DFT results

Calculations on PF3 (space group Ama2, #40) with LDA yield an average volume per atom of 15.1 Å³/atom.

Calculations on NiWTi2 (space group P4/mmm, #123) with rVV10 yield an average volume per atom of 15.1 Å³/atom.

With PBEsol, we obtain for Cd5MgS4TeSe (space group Cm, #8) an average volume per atom of 26.4 Å³/atom.

With r2SCANh, we obtain for ordered Cd0.5Hg0.5Se0.5Te0.5 (space group P3m1, #156) an average volume per atom of 32.0 Å³/atom.

With vdW-DF-C09, we obtain for Zn2AuLaGe (space group I4mm, #107) an average volume per atom of 19.7 Å³/atom.

With MACE-MPA-0 (machine-learned potential), we obtain for Pb3GeSi10 (space group R3m, #160) an average volume per atom of 24.5 Å³/atom.

With r²SCAN, we obtain for HfLi3NaS4 (space group P-43m, #215) an average volume per atom of 24.4 Å³/atom.

With PET-OMAD-S (machine-learned potential), we obtain for Ga2InAs3 (space group C2/m, #12) an average volume per atom of 24.8 Å³/atom.

With PBEsol, we obtain for Hg2LaMg2 (space group Fmmm, #69) an average volume per atom of 24.7 Å³/atom.

Calculations on CuHfSc2 (space group P4/mmm, #123) (+0.5% uniaxial strain along [001]) with BEEF-vdW yield an average volume per atom of 20.3 Å³/atom.

Calculations on Cr6N (space group P-31m, #162) with PET-MAD-S 1.6 (machine-learned potential) yield an average volume per atom of 10.7 Å³/atom.

With optB86b-vdW, we obtain for TaW3 (space group P4/nmm) an average volume per atom of 16.3 Å³/atom.